When Y3Ge4(001) on an Au(100) substrate, lattice match 3 is calculated with r²SCAN+rVV10, the ideal work of separation is 2.60 J m⁻², the minimum interfacial distance is 2.49 Å and the contact potential difference is -2.31 eV.
We ran r²SCAN+rVV10 on Ba4As2O(001) on a cubic CdSe(110) substrate and found that its ideal work of separation is 0.861 J m⁻², its minimum interfacial distance is 2.50 Å and its dipole potential step across the interface is -1.76 eV.
We ran r²SCAN+rVV10 on the LaScO3(100) (orthorhombic perovskite structure)–Ru(0001) interface (remark: this method failed a lab check: a work of adhesion's change between two substrates) and found that its ideal work of separation is 1.76 J m⁻², its adhesion energy W_ad (capped at twice the metal's surface energy) is 1.76 J m⁻² and its wetting angle is 117 deg.
We ran r²SCAN+rVV10 on PrMg(110) on a SrTiO3(110) substrate, lattice match 2 (remark: this method failed a lab check: work of separation) and found that its ideal work of separation is 2.43 J m⁻².
We ran r²SCAN+rVV10 on Pnma IrGe(001) on Pca21 HfO2(100) (remark: this method failed a lab check: work of separation) and found that its ideal work of separation is 1.05 J m⁻².
When Lu2WO6(001) on a Sr2GeSe4(100) substrate, lattice match 2 is calculated with r²SCAN+rVV10, the ideal work of separation is 1.06 J m⁻², the minimum interfacial distance is 2.42 Å and the dipole potential step across the interface is 0.170 eV.
We ran r²SCAN+rVV10 on I41/amd Sn(110) on C2/m CuAl(11-2) and found that its ideal work of separation is 2.09 J m⁻², its minimum interfacial distance is 2.60 Å and its contact potential difference is 0.320 eV.
We ran r²SCAN+rVV10 on RbAgO(110) on a Ta3N5(001) substrate and found that its ideal work of separation is 1.62 J m⁻², its minimum interfacial distance is 2.06 Å and its dipole potential step across the interface is -3.43 eV.
When Ca2Ge(100) on a SnO2(110) substrate is calculated with r²SCAN+rVV10, the ideal work of separation is 1.84 J m⁻², the minimum interfacial distance is 2.22 Å and the dipole potential step across the interface is -3.26 eV.
We ran r²SCAN+rVV10 on CsHgF3(110) on a CuInS2(110) substrate and found that its ideal work of separation is 0.905 J m⁻², its minimum interfacial distance is 2.05 Å and its dipole potential step across the interface is 0.243 eV.
When Co2Si(001) on a Cs2HgO2(110) substrate is calculated with r²SCAN+rVV10 (remark: this method failed a lab check: work of separation), the ideal work of separation is 1.65 J m⁻².
We ran r²SCAN+rVV10 on MgF2(110) on an Ag2O3(110) substrate and found that its ideal work of separation is 0.507 J m⁻², its minimum interfacial distance is 2.07 Å and its dipole potential step across the interface is 0.439 eV.
When HfRu(111) on a TiSi2(001) (Fddd) substrate is calculated with r²SCAN+rVV10, the ideal work of separation is 4.73 J m⁻², the minimum interfacial distance is 2.27 Å and the contact potential difference is 0.638 eV.
We ran r²SCAN+rVV10 on Pbcn W2C(101) on Pm-3m CoAl(111) and found that its ideal work of separation is 5.26 J m⁻², its minimum interfacial distance is 1.94 Å and its contact potential difference is -0.222 eV.
We ran r²SCAN+rVV10 on Pmc21 InGaN2(100) [wurtzite (11-20)] on P4/nmm LaSF(001) and found that its ideal work of separation is 1.97 J m⁻², its minimum interfacial distance is 2.32 Å and its dipole potential step across the interface is 0.0728 eV.
When ThO2(110) on a Ge(110) substrate, lattice match 2 is calculated with r²SCAN+rVV10, the ideal work of separation is 1.28 J m⁻², the minimum interfacial distance is 1.93 Å and the dipole potential step across the interface is -3.03 eV.
When orthorhombic BaTiO3(010) on a PbI2(0001) [4H polytype] substrate is calculated with r²SCAN+rVV10, the ideal work of separation is 0.270 J m⁻², the minimum interfacial distance is 3.33 Å and the dipole potential step across the interface is 0.182 eV.
We ran r²SCAN+rVV10 on Fm-3m Au(100) on Pnma GaO2H(100) (remark: this method failed a lab check: work of separation) and found that its ideal work of separation is 0.494 J m⁻².
When PtS(101) on a CsAu(110) substrate is calculated with r²SCAN+rVV10, the ideal work of separation is 0.968 J m⁻², the minimum interfacial distance is 2.70 Å and the dipole potential step across the interface is 2.38 eV.
We ran r²SCAN+rVV10 on ThO2(110) on a BaSiN2(010) substrate and found that its ideal work of separation is 0.829 J m⁻², its minimum interfacial distance is 2.67 Å and its dipole potential step across the interface is 0.903 eV.
We ran r²SCAN+rVV10 on Pm-3m KMgF3(110) on P-3m1 BaMg2As2(0001) and found that its ideal work of separation is 0.705 J m⁻², its minimum interfacial distance is 1.94 Å and its dipole potential step across the interface is -0.556 eV.
When BAs(111)B on a BiPO4(0001) substrate is calculated with r²SCAN+rVV10, the ideal work of separation is 1.23 J m⁻², the minimum interfacial distance is 1.40 Å and the dipole potential step across the interface is 1.58 eV.
We ran r²SCAN+rVV10 on SnO(001) on a BiGaO3(001) substrate and found that its ideal work of separation is 0.510 J m⁻², its minimum interfacial distance is 2.64 Å and its dipole potential step across the interface is -0.257 eV.
We ran r²SCAN+rVV10 on Mg(0001) on a LaMg(111) substrate and found that its ideal work of separation is 1.37 J m⁻², its minimum interfacial distance is 3.06 Å and its contact potential difference is 1.36 eV.